Computed values

Formula & System & Functional & Remark & Result \\
\hline
pristine anatase TiO$_2$(101) & etch step SOCl2(g) → Cl (on 1 Ti) + SOCl (on 1 O and 1 Ti) (SOCl2 breaking its S-Cl bond), 1.16 nm² cell & r2SCAN+rVV10 & - & pre-reaction highest occupied energy level of the slab with respect to vacuum -7.85 eV; energy of the lowest unoccupied state of the initial slab, referenced to vacuum -4.97 eV; change in outward dipole moment per cell from the initial surface to the transition state -0.22 e Å \\
the gas-phase dissociative electron attachment e⁻ + Ru(CO)3(py) → Ru(CO)2(py)⁻ + CO & py: pyridine & r2SCAN-D4//ωB97X-D3(BJ) & not checked against measurements & thermodynamic energy threshold E$_{thr}$ at 0 K 0.60 eV \\
monoclinic hafnium dioxide & interstitial C atom, charge +1, spin 1/2, about C1 symmetry, nucleus: Hf with 7 O at 2.03 to 2.22 Å, 3.0 Å from the atom with the most spin & HSE06 hybrid DFT & - & atomic spin population (Voronoi partitioning) 0.013 electrons; s-orbital spin population in the atom's PAW sphere 0.001 electrons; p-orbital spin population in the atom's PAW sphere 0.001 electrons; d-projected spin magnetization within the atom's PAW sphere 0.012 electrons \\
gas-phase dissociative ionization e⁻ + Si(OMe)2(OiPr) → Si(OMe)2 + OiPr⁺ (rearranged) + 2 e⁻ & - & PBE0-D3(BJ)//ωB97X-D3(BJ) & not checked against measurements & thermodynamic energy threshold E$_{thr}$ at 0 K 8.52 eV \\
aqueous [SiO2(OH)2]²⁻ & tetrahedral, singlet & ωB97M-V/SMD//B3LYP-D4 with 12 explicit outer waters & - & average net IAO charge on all outer waters combined -0.67 e \\
(01-12)-oriented InF$_3$ surface & reaction In(CH3)2* + F* → In vacancy + InF(CH3)2(g) at a top In atom (originally bonded to 6 F), 1.17 nm² cell & r2SCAN+rVV10 & not checked against measurements; a state may be metastable & energy cost of releasing the etch product from the surface into the gas phase 2.92 eV \\
gas-phase reaction AlHMe2 → AlMe2 + H & - & r2SCAN-D4//PBE0-D3(BJ) & not checked against measurements & bond dissociation enthalpy at 298 K 339.4 kJ mol⁻¹ \\
clean NiAl(110) & C atom (bonded to 3 H and N; one of 4 alike) of intact adsorbed SiH2(NMe2)2, coverage 1.08 per nm² & PBEsol ΔSCF on r2SCAN+rVV10 geometries & its lab check passed, but had no case like this; the hole is probably overscreened in this small cell & carbon 1s electron binding energy below the Fermi level after calibration against a single experimental peak 286.10 eV \\
gaseous HfF(OH)3 & name: fluorotrihydroxohafnium & B2GP-PLYP-D3(BJ)//ωB97X-D3(BJ) & not checked against measurements & ionization energy without geometry relaxation 11.44 eV; adiabatic ionization potential 11.01 eV \\
a-In$_2$O$_3$ & O atom (bonded to 4 In; to 3 In without the defect; 2.47 Å from the defect) at interstitial H (charge -1; as H on metal; nearest metals In at 1.9 Å, In at 1.9 Å, In at 2.6 Å, In at 2.6 Å and In at 3.8 Å) & HSE06 on r2SCAN geometries & such values missed their lab check; a learned potential made the glass; usually not the lowest form at this charge & ¹⁷O quadrupole coupling constant (C_Q) -2.58 MHz \\
H + InCl$_3$ → HCl + InCl$_2$ (abstraction, gas phase) & - & PW6B95-D3(BJ)//ωB97X-D3(BJ) & - & enthalpy change from reactants to products at 298 K -78.3 kJ mol⁻¹ \\
wurtzite Al0.75Sc0.25N with Mg on 4.17% of the cation sites and Si on 4.17% of the cation sites & stress-free, one quasi-random Al32Sc12Si2Mg2N48 cell, single domain & r2SCAN+rVV10 & this method missed its lab check & d33 piezoelectric coefficient 15.1 pm/V; d31 piezoelectric coefficient -5.6 pm/V; d15 piezoelectric coefficient -2.7 pm/V; d33,f (clamped film, along c) 9.26 pm/V \\